{"compound": "Ta2NbV3Mn6", "space_group": "#65", "method": "MACE-MPA-0 (machine-learned potential)", "formation energy [eV/atom]": -0.25}
{"compound": "Sr2Ir2InSi", "space_group": "#99", "method": "vdW-DF2", "formation energy [eV/atom]": -0.54}